Compound & Space group & Functional & Result \\
\hline
CsBi2F7 & Cmmm & GGA-PBEsol & density 5.81 g/cm³ \\
RbB$_2$F$_7$ & No. 5 & r2SCAN+rVV10 & formation energy -3.16 eV per atom \\
ThGe & No. 63 & r²SCAN & computed band gap 0.00 eV \\
PaLa$_2$KO$_6$ & No. 194 & r²SCAN & density 6.60 g/cm³; energy above competing phases 23 meV/atom; cohesive energy 6.73 eV/atom \\